Computed values

With r2SCAN ΔSCF on r2SCAN+rVV10 geometries, we obtain for a surface Ni atom (bonded to 4 Si, and to Cl of the adsorbate; 0.2 Å above the adsorbate-free surface's top heavy atom) beside reacted AlMe2Cl (split into CH3AlCl (on Ni and Si) and CH3 (on Si)) on clean (010)-oriented NiSi surface (Pnma convention, b shorter than a and c) (coverage 0.89 per nm²) (remark: its lab check passed, but had no case like this; the thin slab distorts; the surface is metastable, as it has a lower form; its calibration, in a metal, may not carry over; other products may be lower) a core-level Ni 2p3/2 binding energy (from the Fermi level, calibrated to one measured line) of 852.80 eV.
With PBEsol ΔSCF on r2SCAN+rVV10 geometries, we obtain for a surface Ni atom (bonded to 6 Al and 4 Ni, and to Ga of the adsorbate; 0.2 Å below the adsorbate-free surface's top heavy atom) beside reacted GaCl3 (split into Cl2Ga (on Al and Ni) and Cl (on Al and Ni)) on clean (110)-oriented NiAl surface (coverage 1.08 per nm²) (remark: its lab check passed, but had no case like this; other products may be lower) a core-level Ni 2p3/2 binding energy (from the Fermi level, calibrated to one measured line) of 853.09 eV and a core-level Ni 2p3/2 binding-energy shift (relative to the substrate's own line) of 0.22 eV.